{"compound": "V₁₄PdIr", "space_group": "Pm3̄m, #221", "method": "DFT-r2SCAN", "mixing energy relative to V₇Ir and V₇Pd in the Im3̄m structure [meV atom⁻¹]": -4.284}